{"compound": "BaTi2O5", "space_group": "C2/m", "system": "(100) surface, ending in O over Ba, from the bulk band edges", "method": "DFT-HSE06", "electron affinity [eV]": 3.47}
{"compound": "C4H8Li2O8", "space_group": "P-1", "system": "O vacancy, site 2i at 0.47 0.02 0.72", "method": "DD-RSH-CAM", "transition level above valence band (+2/+1) [eV]": 1.80, "transition level below conduction band (+2/+1) [eV]": 7.84, "transition level above valence band (+1/0) [eV]": 2.70, "transition level below conduction band (+1/0) [eV]": 6.94}
{"compound": "Cd3BeTe4 (cadmium beryllium telluride)", "space_group": "I-42m, tetragonal", "system": "N incorporated on the Te sublattice (NTe), at the defect's most favorable μ limit", "method": "r2SCAN+rVV10 with HSE06 band edges", "formation energy with Fermi level in mid gap [eV]": 3.53}
{"compound": "Tm3B5O12", "space_group": "Pmna, orthorhombic", "system": "vacant O site (VO), 4h site at (0, 0.24, 0.93), under the most favorable growth conditions for the defect", "method": "r2SCAN with HSE06 band edges", "remark": "further charges may be stable", "formation energy with Fermi level at valence band top (charge +2) [eV]": -5.42, "formation energy with Fermi level at valence band top (charge +1) [eV]": -1.15, "formation energy with Fermi level at valence band top (charge 0) [eV]": 3.11, "formation energy with Fermi level at valence band top (charge -1) [eV]": 10.09}
{"compound": "Mn3IrTe8", "space_group": "R-3m", "method": "r2SCAN+rVV10", "calculated layer band gap [eV]": 0.00}
{"compound": "La3N2 (lanthanum nitride)", "space_group": "P-3m1, trigonal", "method": "r2SCAN+rVV10", "calculated band gap [eV]": 0.00}
{"compound": "Ag2P3 (silver phosphide)", "space_group": "C2/m, monoclinic", "method": "r2SCAN with HSE06 band edges", "p type limit above valence band [eV]": -0.32, "n type limit below conduction band [eV]": -0.22}
{"compound": "GeSiS3", "space_group": "P21/c", "system": "(100) surface, ending in S over Si, from the bulk band edges", "method": "r2SCAN+rVV10", "ionization potential [eV]": 6.08}